Calculated properties

Calculations on MgZnGa4O8 (#216) with PBE yield a computed band gap of 2.93 eV. When Zn0.5Mg0.5Ga2O4 (alloy, spinel, Fd-3m) is measured, the optical gap is 4.75 eV (single crystal, pseudo-direct, optical absorption).

With MACE-MPA-0 (machine-learned potential), we obtain for NaAsSeTe (#156) a volume of 33.8 Å³/atom.

Calculations on PtNiGe2 (#14) (-3.6% axial strain along [001] at fixed cross-section) with CHGNet 0.3.0 (machine-learned potential) (remark: doubtful: it relaxed to a cell whose proportions differ from the given one's by over 8%) yield an energy relative to the unstrained cell of 12.51 meV/atom and a uniaxial stress, positive in tension of -6.815 GPa.

Calculations on GeSi5 (Imm2) (+2.4% shear strain between [100] and [001]) with r2SCAN yield a hole mass (harmonic mean over directions) of 0.210 m_e, an energy relative to the unstrained cell of 2.970 meV/atom and a shear stress of 1.935 GPa.